r²SCAN on HSE06 geometries gives substitutional Ta on the Al site in corundum (Al₂O₃) (charge +1, spin 1/2, about C1 symmetry, nucleus: Al with 6 O at 1.84 to 1.98 Å, 3.29 Å from the atom with the most spin) a ²⁷Al C_Q of 2.29 MHz and a ∫(ρ↑ − ρ↓) dV over the atom's Voronoi cell of 0.005 electrons.
r²SCAN+rVV10 gives the WF₆/monoclinic ZrO₂(001) adsorption system, bare surface (non-dissociative adsorption, θ = 0.93 nm⁻²) (remark: the surface is metastable, as it has a lower form; at best metastable, as a reacted form is lower in r2SCAN+rVV10; a bond of the surface opens) a minimum F-Zr distance between adsorbate F and surface Zr of 2.24 Å, a minimum W-O distance between adsorbate W and surface O of 1.76 Å and a largest W-F bond length change, adsorbed minus free molecule of 0.237 Å.
rev-vdW-DF2 predicts that SiBr4 adsorbed on Si-terminated Mo3Si(110) precovered with 11.8 Si per nm² (1.35 nm² cell) has a length of the longest Br-Si bond within the adsorbed species of 2.22 Å.
rev-vdW-DF2 gives the band of the bend of OH bonded to Ga (the lower in wavenumber of 2 such; one mode per cell) at the reacting site after the step O-ZrCl3* + H2O → O-ZrCl2(OH)* + HCl (earlier: ZrCl4 binds at O-H and loses Cl as HCl) on a-InGaZnO₄ (6.9 OH/nm²) (A_cell = 1.2 nm²) (remark: not checked against measurements; one small patch, and a learned potential made the glass; other bonds also changed, which the equation doesn't show; the product may have lower forms) a surface-normal component of the infrared intensity per cell of 5.2 km/mol.